Within PET-OMat-S (machine-learned potential), substitutional Ir on the Rh site (Ir$_\text{Rh}$) in Li$_{4}$RhH$_{4}$ (I4/m, #87) (site fraction 1/4) is found to have an energy of substitution of 0.0 eV.
Within DFT-LDA, MgCdSn$_{2}$O$_{6}$ (Cm, #8) (remark: doubtful) is found to have a harmonic mean of the directional hole effective masses of 4.342 m0.